DFT results

With r2SCAN+U, we obtain for Mn3Fe9O16 (Cm) a max. atomic moment of 3.99 μB, a μ_0M_s of 0.79 T and an energy by which FM order is favored over the best competing order of -154 meV per magnetic atom. Calculations on Li4CoFeS4 (P3m1) with r²SCAN (remark: the magnetic order is undecided) yield a max. atomic moment of 3.21 μB and a μ_0M_s of 0.00 T.